compound, case, functional, work function φ [eV]
manganese bismuth, "(10-10) slab, around 11 angstroms thick, outermost bismuth swapped out for arsenic", DFT (r2SCAN), 4.6
tellurium, "(001) slab, around 10 angstroms thick, outermost tellurium swapped out for selenium", DFT (r2SCAN), 5.7